Simulation summary

Crystal & Space group & Method & V/N [A^3/atom] \\
\hline
Li6O(AsO4)Br & F-43m & DFT (r2SCAN) & 11.5 \\
Ca6Cu16N & No. 229 & DFT (r2SCAN) & 15.5 \\